First-principles data

DFT-r2SCAN predicts that an O atom (bonded to 2 In and 1 Zn; 3.51 Å from the defect) at interstitial H (charge -1; as a hydroxyl; nearest metals In at 2.7 Å, In at 2.8 Å, Ga at 3.2 Å, In at 3.5 Å and Zn at 3.5 Å) in a-InGaZnO4 model prepared by cooling at 270 K/ps (remark: not checked against measurements; a learned potential made the glass; it may ionize in a larger cell; metals trap two of the electrons, and in HSE06 such forms are almost never as stable as charge +1; without the cell's charged background, about 0.2 eV higher per unit of positive charge; with the core hole its sign may differ) has an initial-state O 1s binding-energy shift (relative to its element's mean in the defect-free film) of -0.40 eV and an initial-state O 1s binding-energy shift (relative to the same atom without the defect) of -0.02 eV.